Bi2NiO6 in P321
functional: r2SCAN+U
bulk modulus: 156 GPa